r2SCAN+rVV10 run on Cu2TiTe3 in C2/m finished: mass density = 6.67 g/cc, energy relative to competing phases = -31 meV per atom, crystal binding energy relative to isolated atoms = 3.93 eV per atom, Fermi-level density of states = 0.05 per eV per atom
r2SCAN+rVV10 run on tetragonal BiHgLi6 in P4/mmm finished: mass density = 5.28 g/cc, energy relative to competing phases = 29 meV per atom, crystal binding energy relative to isolated atoms = 2.04 eV per atom, Fermi-level density of states = 0.29 per eV per atom
r2SCAN+rVV10 run on tetragonal H9La4 in P4/mmm finished: mass density = 5.28 g/cc, energy relative to competing phases = 7 meV per atom, crystal binding energy relative to isolated atoms = 3.66 eV per atom, Fermi-level density of states = 0.21 per eV per atom
r2SCAN+D4 run on rhombohedral AgC2O6Sc in R-3 finished: mass density = 4.01 g/cc, energy relative to competing phases = -64 meV per atom
r²SCAN run on orthorhombic HfLiRbSe3 in Cmcm finished: mass density = 5.46 g/cc, energy relative to competing phases = 6 meV per atom, crystal binding energy relative to isolated atoms = 4.27 eV per atom
r²SCAN run on tetragonal Ge2Ru2Sr in I4/mmm finished: mass density = 7.50 g/cc, energy relative to competing phases = -101 meV per atom, crystal binding energy relative to isolated atoms = 4.98 eV per atom, Fermi-level density of states = 0.36 per eV per atom
r2SCAN+rVV10 run on hexagonal CuMo3Te3 in P6_3/m finished: mass density = 7.13 g/cc, energy relative to competing phases = 109 meV per atom, crystal binding energy relative to isolated atoms = 4.35 eV per atom, Fermi-level density of states = 0.11 per eV per atom
r2SCAN+rVV10 run on orthorhombic OSn in Cmce finished: mass density = 6.33 g/cc, energy relative to competing phases = 191 meV per atom, crystal binding energy relative to isolated atoms = 4.43 eV per atom; vs measured: OSn (P4/nmm): cohesive energy 837.1 kJ/mol, or 4.338 eV per atom (standard enthalpy of atomisation at 298 K); OSn (cubic or tetragonal): density 6.446 g/cm³
PBEsol run on cubic Hf2ReRh in Fm-3m finished: mass density = 15.88 g/cc, Fermi-level density of states = 0.24 per eV per atom
r2SCAN+rVV10 run on α-BeBr2 finished: mass density = 3.57 g/cc, energy relative to competing phases = -1137 meV per atom, crystal binding energy relative to isolated atoms = 3.42 eV per atom; vs measured: density 3.47 g/cm³ (298 K), cohesive energy 220.1 kcal/mol, or 3.181 eV per atom
r2SCAN+rVV10 run on tetragonal Ba5Si3 in I4/mcm finished: mass density = 4.35 g/cc, crystal binding energy relative to isolated atoms = 3.67 eV per atom
r2SCAN+rVV10 run on trigonal BaBi4Te4 in P-3m1 finished: mass density = 7.49 g/cc, crystal binding energy relative to isolated atoms = 3.06 eV per atom, Fermi-level density of states = 0.025 per eV per atom
r2SCAN+D4 run on ReO3-type F3Sc finished: mass density = 2.60 g/cc, energy relative to competing phases = -4225 meV per atom; vs measured: density 2.5 g/cm³
r2SCAN+rVV10 run on orthorhombic As4K7Ta in Pmn2_1 finished: mass density = 3.30 g/cc, energy relative to competing phases = -37 meV per atom, crystal binding energy relative to isolated atoms = 2.88 eV per atom
r²SCAN run on NiAsS in P213 finished: mass density = 6.02 g/cc, energy relative to competing phases = -21 meV per atom, crystal binding energy relative to isolated atoms = 3.87 eV per atom, Fermi-level density of states = 0.50 per eV per atom; vs measured: density 5.9 g/cm³ (gersdorffite, average for mineral)
r²SCAN run on cubic FRb in F-43m finished: mass density = 2.90 g/cc, energy relative to competing phases = 122 meV per atom, crystal binding energy relative to isolated atoms = 3.56 eV per atom; vs measured: FRb (NaCl structure, Fm-3m): cohesive energy 3.54 eV per atom; FRb (halite type, Fm-3m): density 3.86 g/cm³
r²SCAN run on Heusler LiRh2Si finished: mass density = 8.45 g/cc, crystal binding energy relative to isolated atoms = 5.16 eV per atom, Fermi-level density of states = 0.23 per eV per atom
r²SCAN run on RbHgF3 in P63/mmc finished: mass density = 5.43 g/cc, crystal binding energy relative to isolated atoms = 2.91 eV per atom
r²SCAN run on RhSn in Pnma finished: mass density = 9.82 g/cc, crystal binding energy relative to isolated atoms = 4.84 eV per atom, Fermi-level density of states = 0.391 per eV per atom
r²SCAN run on trigonal NTi3 in P-31m finished: mass density = 4.70 g/cc, energy relative to competing phases = 37 meV per atom, Fermi-level density of states = 0.43 per eV per atom
r2SCAN+rVV10 run on Eu2SnCl6 in P-62m finished: mass density = 4.86 g/cc, crystal binding energy relative to isolated atoms = 4.07 eV per atom
r2SCAN+rVV10 run on monoclinic GeN2SnSr3 in P2_1/m finished: mass density = 4.85 g/cc, energy relative to competing phases = 34 meV per atom, crystal binding energy relative to isolated atoms = 4.11 eV per atom, Fermi-level density of states = 0.19 per eV per atom
r²SCAN run on fcc H3Tb finished: mass density = 7.77 g/cc, energy relative to competing phases = 78 meV per atom, Fermi-level density of states = 0.06 per eV per atom; vs measured: H3Tb (hexagonal, P-3c1): density 6.81 g/cm³
r2SCAN+rVV10 run on hexagonal As3Mo3Ra2 in P-6m2 finished: mass density = 7.99 g/cc, crystal binding energy relative to isolated atoms = 4.53 eV per atom, Fermi-level density of states = 0.122 per eV per atom
r²SCAN run on ZrTaN2 in R-3m finished: mass density = 11.06 g/cc, energy relative to competing phases = 168 meV per atom, Fermi-level density of states = 0.34 per eV per atom
r²SCAN run on tetragonal Li3O4V in I-42m finished: mass density = 2.69 g/cc, energy relative to competing phases = 17 meV per atom, crystal binding energy relative to isolated atoms = 5.13 eV per atom
r²SCAN run on monoclinic GaNbO6Pb2 in Cm finished: mass density = 8.68 g/cc, energy relative to competing phases = 46 meV per atom, crystal binding energy relative to isolated atoms = 5.24 eV per atom
r²SCAN run on antifluorite Cl6K2Pt in Fm-3m finished: mass density = 3.43 g/cc, energy relative to competing phases = -140 meV per atom, crystal binding energy relative to isolated atoms = 3.15 eV per atom; vs measured: density 3.499 g/cm³ (cubic, 297 K)
r2SCAN+D4 run on tetragonal zircon BiO4V finished: mass density = 6.31 g/cc, energy relative to competing phases = 11 meV per atom; vs measured: density 6.25 g/cm³ (dreyerite, X-ray)
r²SCAN run on tetragonal As2CuNiSr in I-4m2 finished: mass density = 6.49 g/cc, energy relative to competing phases = 35 meV per atom, crystal binding energy relative to isolated atoms = 3.87 eV per atom, Fermi-level density of states = 0.42 per eV per atom
PBE run on full-Heusler AlCrMn2 finished: mass density = 6.68 g/cc, energy relative to competing phases = 30 meV per atom, crystal binding energy relative to isolated atoms = 3.98 eV per atom, Fermi-level density of states = 0.67 per eV per atom
r²SCAN run on orthorhombic BGa3O6 in Pnma finished: mass density = 5.72 g/cc, energy relative to competing phases = 24 meV per atom, crystal binding energy relative to isolated atoms = 5.37 eV per atom